First-principles data

RhTeS2 (C2/m) (+1.6% biaxial strain in the (001) plane) was studied in HSE06, where its calculated band gap equals 0.00 eV.